With HSE, we obtain for a N atom occupying an O lattice site next to a Si atom occupying an In lattice site (N_O–Si_In) in bixbyite In₂O₃ (charge +3, spin 1/2, on the In site with 6 O at a mean 2.19 Å, about C1 symmetry, nucleus: In with 5 O at 2.09 to 2.31 Å, 3.56 Å from the atom with the most spin) (remark: the isotropic part lacks core polarization) an isotropic ¹¹⁵In hyperfine coupling a of -16.5 MHz and an axial ¹¹⁵In hyperfine coupling b (A∥ = a + 2b) of -0.14 MHz.

Calculations on a Se atom occupying an O lattice site (Se_O) in monoclinic InGaZnO₄ in P2/m (Ga and Zn ordered in rows, charge +1, spin 1/2, on the O site with 2 Ga and 2 Zn at a mean 2.03 Å, about Cs symmetry, nucleus: In with 6 O at 2.12 to 2.27 Å, 3.44 Å from the atom with the most spin) with PBEsol on HSE06 geometries (remark: this charge is never the stable one; the isotropic part lacks core polarization) yield an isotropic ¹¹⁵In hyperfine coupling a of -19.6 MHz and an axial ¹¹⁵In hyperfine coupling b (A∥ = a + 2b) of -0.28 MHz.